{"formula": "Be8GaSn7As16", "sg": "I-4", "case": "(102) surface", "xc": "r2SCAN", "E_surf [J/m^2]": 0.80}
{"formula": "Sc8Ti9InB36", "sg": "R-3m", "case": "(01-15) surface", "xc": "r2SCAN", "E_surf [J/m^2]": 3.02}
{"formula": "orthorhombic ZrCoCu(011)", "sg": "No. 74", "xc": "r2SCAN", "E_surf [J/m^2]": 2.00}
{"formula": "orthorhombic strontium orthoplumbate(001)", "sg": "No. 55", "xc": "r2SCAN", "E_surf [J/m^2]": 0.98}